Computed values

* W3Mo4 (Fmm2): DFT-r2SCAN maximum first-shell bond length around molybdenum 2.743 angstrom
* Nb2TaMo6 (C2/m), under uniaxial strain of -3% in the [100] direction: DFT-r2SCAN maximum first-shell bond length around molybdenum 2.816 angstrom, mean transverse strain ε_trans 1.096 %
* WMo3 (P2/m), under uniaxial strain of +1.5% in the [001] direction: DFT-r2SCAN maximum first-shell bond length around molybdenum 2.776 angstrom, mean transverse strain ε_trans -0.429 %
* orthorhombic strontium molybdate(IV), under uniaxial strain of +0.75% in the [001] direction: DFT-PBEsol maximum first-shell bond length around molybdenum 1.979 angstrom, mean transverse strain ε_trans -0.267 %
* AlMo5 (Cmmm), +0.75% biaxial strain in the (010) plane: DFT-r2SCAN maximum first-shell bond length around molybdenum 3.259 angstrom, (010) out-of-plane strain -0.711 %
* Mo2Ag3Co3 (Amm2), under uniaxial strain of -3% in the [010] direction: DFT-PBEsol maximum first-shell bond length around molybdenum 2.876 angstrom, mean transverse strain ε_trans 1.142 %
* Mo3SSe5 (Cm), under biaxial strain of -1.5% in the (001) plane: r2SCAN+D3(BJ) maximum first-shell bond length around molybdenum 2.536 angstrom, (001) out-of-plane strain 0.486 %
* W2MoCo3 (Pmm2), under 1.5 GPa: DFT-r2SCAN maximum first-shell bond length around molybdenum 2.921 angstrom, dilatation ΔV/V -0.522 %
* NbV3Mo2Si2 (Pmm2), +1% uniaxial strain along [010]: DFT-r2SCAN maximum first-shell bond length around molybdenum 2.948 angstrom, mean transverse strain ε_trans -0.229 %
* Ta5NbMo6 (Immm), under biaxial strain of -1.5% in the (100) plane: DFT-r2SCAN maximum first-shell bond length around molybdenum 2.811 angstrom, (100) out-of-plane strain 1.713 %
* W2Mo (Cmcm), under biaxial strain of +1.6% in the (001) plane: DFT-r2SCAN maximum first-shell bond length around molybdenum 2.786 angstrom, (001) out-of-plane strain -1.350 %
* B19 MoRh (Pmma), under biaxial strain of +2% in the (100) plane: DFT-r2SCAN maximum first-shell bond length around molybdenum 2.847 angstrom, (100) out-of-plane strain -1.344 %